1. PbAt2 (P63mc), +1.2% uniaxial strain along [11-20]: r2SCAN+rVV10 lattice constant a 4.609 Å, lattice constant c 14.48 Å, density 7.757 g/cm³, mean distance to the nearest neighbour 3.312 Å, shortest distance from Pb to its first shell of neighbours 3.312 Å, longest distance from Pb to its first shell of neighbours 3.317 Å
2. Bi3Br4SbTe4 (#8): HSE06+D3(BJ) volume 33.3 Å³/atom